Calculated properties

According to PBEsol on HSE06 geometries, Zr on the Al site (ZrAl) in wurtzite AlN (P63mc, no. 186) (charge -1, spin 1, about C3v symmetry, nucleus: N with 4 Al at 1.92 to 1.93 Å and 1 Zr at 2.66 Å, 2.66 Å from the atom with the most spin) has an isotropic part of the nitrogen-14 hyperfine tensor of -0.99 MHz, an axial part b of the ¹⁴N hyperfine interaction (A∥ = a_iso + 2b) of -0.61 MHz, a ¹⁴N nuclear quadrupole coupling constant of 0.80 MHz and a spin density integrated over the atom's Voronoi cell of 0.068 electrons.